Simulation summary

reaction Rh(MeCp)(chd)* → Rh(MeCp)* + chd* on Rh(211) precovered with 11.2 H per nm², 1.78 nm² cell, chd: 1,3-cyclohexadiene by harmonic transition-state theory on rev-vdW-DF2 (remark: this method missed its lab check on clean surfaces' barriers; an adsorbate's ring lies on the surface, and has nearly left its metal; DFT didn't follow the whole path; an earlier saddle may be higher; may be too fast, as any rise to the separated fragments isn't counted) -> log10(k_f/s⁻¹) at 200 °C 4.0, log10(k_f/s⁻¹) at 300 °C 5.5, log10(k_f/s⁻¹) at 400 °C 6.5
reaction Ir(C2H4)2(acac)* → Ir(C2H4)(acac)* + C2H4* on Ir(111) precovered with 23.0 B per nm², 1.61 nm² cell, acac: acetylacetonate by harmonic transition-state theory on optB88-vdW//rev-vdW-DF2 (remark: the same calculation in rev-vdW-DF2 missed its lab check on clean surfaces' barriers; the layer has a lower arrangement that the search missed; the search may have missed a lower arrangement of the layer; DFT didn't follow the whole path; may be too fast, as any rise to the separated fragments isn't counted) -> log10(k_f/s⁻¹) at 200 °C 2.3, log10(k_f/s⁻¹) at 300 °C 3.9, log10(k_f/s⁻¹) at 400 °C 5.1, log10 of the probability of reaction per surface impingement from the gas at 300 °C 0.0
CH3CH2I(a) → CH3CHI(a) + H(a) on the Ru(0001) surface with a preadsorbed chlorine density of 5.9 atoms/nm², slab cell with a surface area of 1.02 nm² by harmonic transition-state theory on optB88-vdW//rev-vdW-DF2 (remark: the same calculation in rev-vdW-DF2 missed its lab check on clean surfaces' barriers; the barrier may be too high, as the path starts above the reactants' lowest state) -> log10(k_f/s⁻¹) at 200 °C 2.6, log10(k_f/s⁻¹) at 300 °C 4.3, log10(k_f/s⁻¹) at 400 °C 5.5, log₁₀(k_−1/s⁻¹), reverse step, per site with θ = 1 for each reacting adsorbate, T = 300 °C 7.6
Al–CH3CH(CH2)CH3 bond cleavage in Al(CH3CH(CH2)CH3)2Cl* giving Al(CH3CH(CH2)CH3)Cl* + CH3CH(CH2)CH3* on the Al termination of NiAl(100) by harmonic transition-state theory on optB88-vdW//rev-vdW-DF2 (remark: the same calculation in rev-vdW-DF2 missed its lab check on barriers) -> log10(k_f/s⁻¹) at 200 °C 7.4, log10(k_f/s⁻¹) at 300 °C 8.3, log10(k_f/s⁻¹) at 400 °C 9.0, log₁₀(k_−1/s⁻¹), reverse step, per site with θ = 1 for each reacting adsorbate, T = 300 °C 3.9, log10 of the probability of reaction per surface impingement from the gas at 300 °C 0.0
reaction of adsorbed MoI4 with adsorbed Zn to give adsorbed MoI3 and adsorbed ZnI on Mo(110) pre-covered with 14.3 Zn atoms per nm², slab cell with a surface area of 1.12 nm² by harmonic transition-state theory on r2SCAN+rVV10//rev-vdW-DF2 (remark: the same calculation in rev-vdW-DF2 missed its lab check on clean surfaces' barriers; the path's real top is probably higher; only an estimate, as no saddle converged; may be too fast, as any rise to the separated fragments isn't counted) -> log10 of the forward rate constant in site⁻¹ s⁻¹ at 200 °C and unit coverages 10.6, log10 of the forward rate constant in site⁻¹ s⁻¹ at 300 °C and unit coverages 10.9, log10 of the forward rate constant in site⁻¹ s⁻¹ at 400 °C and unit coverages 11.2
PH2* → PH* + H* step on a η2-CuAl(001) slab with Al/Cu termination, Miller indices referred to axes b < c < a by harmonic transition-state theory on r2SCAN+rVV10//rev-vdW-DF2 (remark: the same calculation in rev-vdW-DF2 missed its lab check on barriers) -> log10(k_f/s⁻¹) at 200 °C 2.9, log10(k_f/s⁻¹) at 300 °C 4.7, log10(k_f/s⁻¹) at 400 °C 5.9, log₁₀(k_−1/s⁻¹), reverse step, per site with θ = 1 for each reacting adsorbate, T = 300 °C 4.1